| Formula | System | Theory | Remark | Result |
|---|---|---|---|---|
| Mn at the symmetric [1-210] tilt grain boundary with (20-21) boundary plane in hcp Ru | substituting on the most compressed Ru site, one solute atom per 0.72 nm² | r²SCAN | this method missed its lab check | solute segregation energy, referenced to a substitutional site in bulk Ru (negative values favour segregation) -0.11 eV |
| Hf at the coincidence interface of Ru(0001) with O-terminated α-quartz SiO2(0001) | one solute atom per 0.82 nm², matched at 13:4 surface cells, rotated by 13.9°, SiO2 strained by -0.9% and -0.9% | PBEsol | not checked against measurements; an idealized interface, with no sites tried inside the SiO2 | E_seg at the most favorable segregation site, relative to a substitutional site in bulk Ru (negative if bound) -3.75 eV |
| germanium at the coincidence-lattice interface of ruthenium (0001) with the titanium-terminated (111) face of TiN | one solute atom per 1.01 nm², matched at 16:13 surface cells, rotated by 13.9°, TiN strained by 0.3% and 0.3% | r²SCAN | not checked against measurements; an idealized interface, with no sites tried inside the TiN | E_seg at the most favorable segregation site, relative to a substitutional site in bulk Ru (negative if bound) -0.69 eV |